Simulation summary

r2SCAN+U+rVV10 gives the (301) surface of CdMnGeO4 (Pnma) an E_surf of 1.1 J/m2.
DFT (r2SCAN) gives a (110)-oriented Ba1 Nd1 O6 V2 surface (P4/mmm) an E_surf of 1.3 J/m2.
DFT (r2SCAN) predicts that a (010)-oriented B5 N3 O3 surface (Cc) has an E_surf of 3.3 J/m2.
DFT (r2SCAN) predicts that the (10-12) surface of Mo2Re2H3 (P-3m1) has an E_surf of 2.7 J/m2.
DFT (r2SCAN) predicts that a (10-12)-oriented Mo4 Nb2 W3 surface (P-3m1) has an E_surf of 3.3 J/m2.
DFT (r2SCAN) gives a (331)-oriented Be1 Co2 Ti1 surface (Fm-3m) (without spin polarization) an E_surf of 3.1 J/m2.
DFT (r2SCAN) gives the (001) surface of Li3GeS2 (P2/m) an E_surf of 0.3 J/m2.
DFT (r2SCAN) gives the (100) surface of Ir2WO6 (Pna21) an E_surf of 1.8 J/m2.
r2SCAN+rVV10 predicts that the (110) surface of La2Th3 (I4/mmm) has an E_surf of 1.1 J/m2.
r2SCAN+rVV10 gives a (103)-oriented In2 S2 Te1 surface (I41md) an E_surf of 0.6 J/m2.
DFT (r2SCAN) predicts that a (112)-oriented Ba2 Mg1 S2 Te1 surface (Pnma) has an E_surf of 0.5 J/m2.
DFT (r2SCAN) gives the (20-3) surface of Y3FeNi (C2/m) an E_surf of 0.9 J/m2.
DFT (r2SCAN) predicts that a (111)-oriented B1 Co2 Fe1 surface (Pnma) has an E_surf of 2.7 J/m2.
DFT (r2SCAN) gives a (001)-oriented B3 Co1 Nb1 W2 surface (Cmcm) an E_surf of 3.5 J/m2.
r2SCAN+U predicts that a (001)-oriented F6 Fe1 Mo1 surface (P2/c) has an E_surf of 0.7 J/m2.
r2SCAN+rVV10 gives a (112)-oriented Cu3 Ga1 Te4 surface (I-42m) an E_surf of 0.6 J/m2.